Computed values

formula; symmetry; case; lab value; theory; result
HgZn2Ge3I12; P1, #1; -; -; DFT-r2SCAN; net magnetic moment μ 0.0 Bohr magnetons per atom
LiNiCuIn; Pmmm, #47; -; -; DFT-r2SCAN; net magnetic moment μ 0.0 Bohr magnetons per atom
PbTi3O7; P2_1/m, #11; -; -; DFT-r2SCAN; E_form -3.0 eV/atom
YCu4O8; P-1; (100) surface; -; DFT-r2SCAN; surface energy γ 0.1 J/m2
Ti4AgGa7Al4; Immm, #71; -; -; DFT-r2SCAN; net magnetic moment μ 0.0 Bohr magnetons per atom
thorium(IV) carbide (ThC); P6_3/mmc, #194; -; ThC (NaCl type, Fm-3m): density = 10.67 g/cm³ (x-ray); DFT-PBEsol; "D_calc 11.00 g/cm3; energy relative to competing phases 140 meV/atom; DOS at the Fermi level 0.63 per eV per atom"
La2GeO4S; Pbcm, #57; -; -; DFT-HSE06; "computed direct band gap 3.61 eV; computed band gap including spin-orbit coupling 3.59 eV; D_calc 5.49 g/cm3; energy relative to competing phases 5 meV/atom"
LuHfCuAl3; R3m; -; -; DFT-r2SCAN; "Fermi velocity (RMS average) 4.44 10⁵ m/s; plasma frequency for light polarized along a 4.14 eV; Drude plasma frequency for E ∥ b 4.14 eV; c-axis plasma frequency 4.38 eV"
La2Mn3O9; C2/m, #12; -; -; DFT-HSE06; computed direct band gap 1.85 eV
ZnCoP2S6; P2_1, #4; -; -; r²SCAN+rVV10; "D_calc 3.24 g/cm3; energy relative to competing phases 39 meV/atom; atomization energy per atom 3.67 eV/atom"
VOsIrZn; F-43m, #216; interstitial hydrogen (H_i); -; DFT-r2SCAN; "E_bind (single H interstitial) -1.14 eV; ΔV on adding one H atom 3.5 Å^3"
LaHfN2; R-3m; -; -; DFT-r2SCAN; "D_calc 9.91 g/cm3; energy relative to competing phases 86 meV/atom; atomization energy per atom 6.66 eV/atom; DOS at the Fermi level 0.31 per eV per atom"
LuScSeS; R3m, #160; -; -; DFT-r2SCAN; "D_calc 6.84 g/cm3; energy relative to competing phases 17 meV/atom; atomization energy per atom 5.40 eV/atom; DOS at the Fermi level 0.09 per eV per atom"
Zn16Sn16O47S; P1, #1; -; -; r²SCANh; computed VBM–CBM gap 2.4 eV
Cu4Se3; P6_3/m, #176; -; -; DFT-r2SCAN; "shear modulus G 12 GPa; Young's modulus of elasticity 32 GPa"
MgZn3(SeH)Se3Cl; P21/m; (001) surface; -; HSE06, as a correction to r²SCAN+rVV10; "IP (HSE06, most stable facet) 6.59 eV; E_vac − E_C (HSE06) 3.57 eV"